{"compound": "hydroxylated α-cristobalite SiO2(101) (single silanols, 4.9 OH/nm²)", "system": "band of the Se-H stretch of SeH bonded to Hf (one mode per cell) at the reacting site after the step O-HfCl3* + H2Se → O-HfCl2(SeH)* + HCl (earlier: HfCl4 binds at O-H and loses Cl as HCl), simulation cell of 1.6 nm²", "method": "rev-vdW-DF2", "remark": "not checked against measurements; the product may have lower forms", "out-of-plane IR intensity per cell [km/mol]": 3.1}
{"compound": "otherwise H-covered Si(001)-2×1", "system": "band of the symmetric C-H stretch of CH3 bonded to Si (one mode per cell) at the reacting site after the step SiH3CH3(g) → SiH3* + CH3* (at the two atoms of one dimer (bare Si and bare Si)), 2.4 nm² cell", "method": "DFT-PBEsol", "remark": "not checked against measurements; the product may have lower forms; rough, from few k-points", "infrared band strength per cell, summed over the two in-plane axes [km/mol]": 0.9}